First-principles data

- Rb4Cu3HgF12 [Im-3m]: r2SCAN+U V/N 14.8 Å³ per atom